Within DFT (r2SCAN), a Li atom occupying a Fe lattice site (LiFe) in In₂FeSe₄ (I4̄2m, #121) (1 of 5 replaced) is found to have a lattice parameter a of 5.799 angstrom, a c lattice constant of 11.60 angstrom, an average distance from the dopant site to its 4 nearest neighbors of 2.546 angstrom and a ΔV_atom/V_atom of -0.218 %. A neutral missing Al atom (VAl) (next to 4 Sb) in Al₅PSb₄ (I4̄, #82) (supercell of 40 atoms) was studied in HISS, where its computed largest energy gap near the Fermi level equals 1.035 eV and its maximum site-projected spin moment equals 0.273 Bohr magnetons. Within hybrid DFT (HSE06), a (010)-oriented surface of CoNb₂Si₂ (C2/m, #12) (7.3-Å-thick slab) (remark: doubtful: it includes the strain energy of another functional's geometry) is found to have an E_surf of 3.03 J/m^2. Zn₂Si₂PSb₂As (C2, #5) was studied in PBEsol+D3(BJ), where its average volume per atom equals 23.1 Å³/atom. Within DFT (r2SCAN), a neutral missing Mg atom (VMg) (site 1 of 2) in ZnCdMg₄Se₆ (P2/m, #10) (supercell of 24 atoms) is found to have a mean outward displacement of first-shell atoms from the defect site of 0.075 angstrom and a largest displacement of a host atom of 0.152 angstrom. An atomically thin sheet of Pt₂SSe₂Te (P2₁, #4) (N = 3 layers) was studied in mTASK (remark: doubtful), where its E_vac − E_CBM equals 4.59 eV. A neutral Ge vacancy in Ge2Si (I41/amd) (30-atom cell, Ge-rich) was studied in optB86b-vdW (remark: doubtful: it includes the strain energy of another functional's geometry), where its defect formation energy equals 2.89 eV. Within DFT-PBEsol, a Ce atom occupying a Gd lattice site (CeGd) in CuGdO₂ (P6₃/mmc, #194) (1 of 8 replaced) (remark: doubtful) is found to have a total spin magnetic moment of the cell of 49.76 Bohr magnetons and a maximum site-projected spin moment of 6.774 Bohr magnetons. The (010) surface of CsAsH2 (Cm) (5.9 Å film) was studied in DFT (r2SCAN), where its E_surf equals 0.17 J/m^2. Within PET-MAD-S 1.6 (machine-learned potential), a neutral missing W atom (VW) in RuWTa₂ (Fm3̄m, #225) (32-atom cell, chemical potentials of the pure elements) is found to have a defect formation energy of 1.56 eV. Si2GeO6 (C2) was studied in DFT (LDA) (remark: doubtful: it includes the strain energy of another functional's geometry), where its mixing enthalpy with respect to P3221 SiO₂ and P3221 GeO₂ equals 10.86 meV/atom. Within DFT-PBEsol, a (100)-oriented surface of Zn₃AuCa (I4mm, #107) (4.1-Å-thick slab) is found to have a computed band-gap energy of 0.00 eV. Pd₂Sr₃As₃ (P2₁/m, #11) was studied in DFT (r2SCAN), where its lattice parameter a equals 4.354 angstrom, its b-axis length equals 16.02 angstrom and its c lattice constant equals 6.061 angstrom. AlZnFe₂ (P4/mmm, #123) was studied in PBEsol+DMFT, where its highest long-lived on-site d-electron moment in the paramagnetic (PM) phase equals 1.802 Bohr magnetons and its maximum instantaneous local moment of a d shell equals 2.282 Bohr magnetons. A Si atom occupying a C lattice site (SiC) (6-fold site) in Cr₃C₂ (Cmcm, #63) (1 of 12 replaced) was studied in optB88-vdW (remark: doubtful: it includes the strain energy of another functional's geometry), where its energy of substitution equals 3.73 eV. Within DFT-PBEsol, In₃AlSc₂Te₈ (C2/m, #12) is found to have an average volume per atom of 31.6 Å³/atom. Within PET-OMAD-S (machine-learned potential), Al₂B₄AsP₃Sb₂ (Cm, #8) is found to have an average volume per atom of 16.9 Å³/atom. LuScInF7 (Immm) was studied in DFT (LDA), where its electron effective mass m* equals 0.98 m_e. As measured, undoped GaAs (sphalerite, F-43m) has a band gap of 1.43 eV (at Γ). A vanadium atom occupying a Ga lattice site in zincblende GaAs (F4̄3m, #216) (1 of 16 replaced) was studied in DFT (LDA), where its computed largest energy gap near the Fermi level equals 0.312 eV and its computed HOMO-LUMO gap equals 0.312 eV. Within HSE03+SOC, a (101̄0)-oriented surface of RhKTe₂ (P3̄m1, #164) (10.6-Å-thick slab) (remark: doubtful: it includes the strain energy of another functional's geometry) is found to have an E_surf of 0.40 J/m^2. Within DFT-PBEsol, VGaMgS₃Se (Cm, #8) is found to have a magnetization M of 0.29 μB per atom. A Pt atom occupying an Ag lattice site (PtAg) in Al₅Ga₂Ag (C2/m, #12) (1 of 4 replaced) was studied in DFT-PBEsol, where its near-Fermi-level density of states (DOS, window half-width ≈ 0.4 eV) equals 0.354 states/eV per atom. WTaN (P31m, #157) was studied in MACE-MPA-0 (machine-learned potential), where its average volume per atom equals 13.0 Å³/atom. CrInBF₆ (P1, #1) was studied in optB88-vdW, where its magnetization M equals 0.44 μB per atom. Within GAM, Zr substituting for Ti in Ti2Ni2Ag (P4/mbm) (1 in 12) is found to have a near-Fermi-level density of states (DOS, window half-width ≈ 0.4 eV) of 1.040 states/eV per atom. A (010)-oriented surface of double perovskite NbInSr₂O₆ (P2₁/c, #14) (5.8-Å-thick slab) was studied in DFT-PBEsol, where its E_surf equals 1.01 J/m^2. Within r2SCAN+D3(BJ)-ATM, an As atom occupying a N lattice site (AsN) (site 2 of 2) in In₃NP₂ (Cm, #8) (1 of 6 replaced) is found to have an energy of substitution of -0.86 eV. Ga substituting for Ni in L12 MnNi3 (Pm-3m) (1 in 24) was studied in TM, where its near-Fermi-level density of states (DOS, window half-width ≈ 0.4 eV) equals 0.864 states/eV per atom, its spin polarisation near the Fermi level equals 2.93 % and its maximum site-projected spin moment equals 3.364 Bohr magnetons. A (112̄0)-oriented surface of CuNiSr₂P₂ (P6̄m2, #187) (5.9-Å-thick slab) was studied in PET-OMat-S (machine-learned potential), where its E_surf equals 0.92 J/m^2. Within MACE-MPA-0 (machine-learned potential), a Mg atom occupying an Al lattice site (MgAl) in γ′-AlCu₃ (1 of 8 replaced) is found to have an energy of substitution of 0.51 eV. A (112̄0)-oriented surface of HgCaO₂ (P6₃/mmc, #194) (7.1-Å-thick slab) was studied in HISS, where its computed band-gap energy equals 4.52 eV. Mo2TaNbAs6 (Cm) was studied in MACE-MPA-0 (machine-learned potential), where its ΔHf equals -0.34 eV/atom.